First-principles data

According to r²SCAN, hafnium at the tantalum position (Hf$_{Ta}$) (15-fold site) in Ta$_3$AlC (space group Cmcm) (dopant: Hf, 5.56%) has a lattice constant a of 3.185 Å, a lattice constant b of 10.99 Å, a lattice constant c of 8.509 Å, a mean distance from the doped site to its 2 nearest neighbours of 2.236 Å and a change in volume per atom of 0.722 %.

At the GGA-PBEsol level, FeMn$_2$S$_4$ (space group Cm) shows a lattice constant a of 11.65 Å, a lattice constant b of 6.791 Å and a lattice constant c of 6.739 Å.

At the r²SCAN level, Ag$_6$TeO$_8$ (space group R$\bar{3}$) shows a lattice constant a of 8.812 Å and a lattice constant c of 9.093 Å.

At the GGA-PBEsol level, a (001) film of MnAl2Ge (about 8 Å thick (on the ordered crystal's own axes)) shows a lattice constant a of 3.817 Å, a lattice constant b of 7.642 Å, a mean distance to the nearest neighbour of 2.455 Å and a height between the outermost atoms of 6.415 Å.

According to HSE, antimony at the magnesium position (Sb$_{Mg}$) in wurtzite MgSe (space group P6$_3$mc) (site fraction 1/24) has a lattice constant a of 4.247 Å, a lattice constant c of 6.863 Å, a mean distance from the doped site to its 4 nearest neighbours of 2.903 Å and a change in volume per atom of 1.631 %.

At the r²SCAN level, Cu substituting for Ca in Ca2Nb2O7 (space group Fd-3m) (1 in 8) shows a lattice constant a of 10.40 Å, a mean distance from the doped site to its 2 nearest neighbours of 1.886 Å and a change in volume per atom of -0.857 %.

According to r²SCAN, Mg substituting for In (site 5 of 5) in In5Al2N3As4 (space group R3m) (1 in 15) has a lattice constant a of 3.847 Å, a lattice constant c of 67.67 Å, a mean distance from the doped site to its nearest neighbour of 1.992 Å and a change in volume per atom of -1.300 %.

At the r²SCAN level, antimony at the platinum position (Sb$_{Pt}$) in L12 Pt$_3$In (site fraction 1/24) shows a lattice constant a of 4.032 Å, a mean distance from the doped site to its 12 nearest neighbours of 2.873 Å and a change in volume per atom of 1.310 %.

According to r²SCAN, Pt substituting for Al in wurtzite AlN (space group P63mc) (1 in 36) has a lattice constant a of 3.115 Å, a lattice constant c of 5.005 Å, a mean distance from the doped site to its 4 nearest neighbours of 2.103 Å and a change in volume per atom of 1.053 %.

According to r²SCAN, Fe substituting for Mo (site 2 of 2) in a sheet of Nb2WMo2S10 (1 in 4) has a lattice constant a of 3.252 Å, a lattice constant b of 28.05 Å, a height between the outermost atoms of 3.149 Å, a mean distance from the doped site to its 6 nearest neighbours of 2.316 Å and a change in area per atom of -1.317 %.

At the HSE level, carbon at the silicon position (C$_{Si}$) in zircon-type HfSiO$_4$ (site fraction 1/6) shows a lattice constant a of 6.541 Å, a lattice constant c of 5.851 Å, a mean distance from the doped site to its 4 nearest neighbours of 1.415 Å and a change in volume per atom of -2.171 %.

According to r2SCAN+D3(BJ), bismuth at the selenium position (Bi$_{Se}$) (next to 2 Ta and 1 W) in TaWS$_3$Se (space group P1) (site fraction 1/4) has a lattice constant a of 3.235 Å, a lattice constant b of 5.641 Å, a lattice constant c of 13.10 Å, a mean distance from the doped site to its 3 nearest neighbours of 3.070 Å and a change in volume per atom of 0.003 %.

According to r²SCAN, CaYZn$_4$ (space group Immm) has a lattice constant a of 4.426 Å, a lattice constant b of 7.276 Å and a lattice constant c of 7.659 Å.

According to r²SCAN, Mg4Rh2SnGe (space group P-6m2) has a lattice constant a of 4.403 Å, a lattice constant c of 8.726 Å, a density of 5.603 g/cm³, a mean distance to the nearest neighbour of 2.705 Å and a shortest distance between two atoms of 2.542 Å.

According to r²SCAN, scandium at the strontium position (Sc$_{Sr}$) in orthorhombic SrSnO$_3$ (space group Pnma) (site fraction 1/8) has a lattice constant a of 5.767 Å, a lattice constant b of 8.072 Å, a lattice constant c of 5.689 Å, a mean distance from the doped site to its 8 nearest neighbours of 2.437 Å and a change in volume per atom of -0.107 %.

At the GGA-PBEsol level, manganese at the copper position (Mn$_{Cu}$) in CuSbSe (space group P2$_1$3) (dopant: Mn, 12.5%) shows a lattice constant a of 6.201 Å, a mean distance from the doped site to its 6 nearest neighbours of 2.502 Å and a change in volume per atom of -0.755 %.